Calculated properties

With r2SCAN ΔSCF on r2SCAN+rVV10 geometries, we obtain for a surface O atom (bonded to 2 H and Hf; donating an H bond to Cl, donating an H bond to O; 1.2 Å below the adsorbate-free surface's top heavy atom) beside reacted SiMe2Cl2 (split into C2H6ClSi (on O) and Cl (on Hf)) on OH-terminated amorphous HfO2 (6.7 OH nm⁻²) (at a coverage of 0.84/nm²) (remark: its lab check passed, but had no case like this; one small patch, and a learned potential made the glass; other products may be lower) an EB(O 1s) (adsorbate-free surface E_vac = 0, calibrated to one experimental line) of 537.91 eV, an O 1s binding energy shift relative to the substrate peak of 3.56 eV, an O 1s core-level shift excluding final-state screening, relative to the same line of the substrate of 1.96 eV and an O 1s core-level shift from the substrate line (final-state part only) of 1.60 eV.
With r2SCAN ΔSCF on r2SCAN+rVV10 geometries, we obtain for a surface O atom (bonded to Si, and to Zr of the adsorbate; 0.2 Å below the adsorbate-free surface's top heavy atom; one of 3 alike) beside the adsorbed product of the step O-H* + (O)2Zr(NMe2)2* → (O)3Zr(NMe2)* + HNMe2 (earlier: Zr(NMe2)4 binds at O-H and loses NMe2 as HNMe2, then the grafted group loses NMe2 as HNMe2 to another O-H) on OH-terminated amorphous SiO2 (4.1 OH nm⁻²) (at a coverage of 0.69/nm²) (remark: its lab check passed, but had no case like this; one small patch, and a learned potential made the glass; the surface is metastable, as it has a lower form; the product may have lower forms) an EB(O 1s) (adsorbate-free surface E_vac = 0, calibrated to one experimental line) of 536.87 eV, an O 1s binding energy shift relative to the substrate peak of -1.33 eV, an O 1s core-level shift excluding final-state screening, relative to the same line of the substrate of -0.79 eV and an O 1s core-level shift from the substrate line (final-state part only) of -0.54 eV.
With PBEsol ΔSCF on r2SCAN+rVV10 geometries, we obtain for a surface O atom (bonded to 3 Y, and to Mo of the adsorbate; 0.5 Å below the adsorbate-free surface's top heavy atom) beside reacted MoO2Cl2 (split into ClMoO2 (on O and Y) and Cl (on Y)) on hydroxylated cubic bixbyite Y2O3(111) (3.1 bridging OH/nm²) (at a coverage of 0.52/nm²) (remark: its lab check passed, but had no case like this; other products may be lower) an EB(O 1s) (adsorbate-free surface E_vac = 0, calibrated to one experimental line) of 533.83 eV and an O 1s binding energy shift relative to the substrate peak of 0.68 eV.
Calculations on an O atom (bonded to 2 Hf at 2.02 to 2.05 Å and 1 Y at 2.27 Å; bonded to the added Y; 4.8 Å into the monoclinic HfO2(001) from the electrode's outer plane) at Y on Hf's site (2.9 Å into the monoclinic HfO2(001) from the electrode's outer plane) in a stack of monoclinic HfO2(001) slab confined between the (001) faces of two Ti3AlC electrodes with r2SCAN ΔSCF (remark: atoms' shifts narrowly missed their lab check; one small model of the interface; the stack's own moments are left out; the oxide's binding energies are probably too high) yield an O 1s BE (vs. EF, calibrated to one measured line) of 531.20 eV.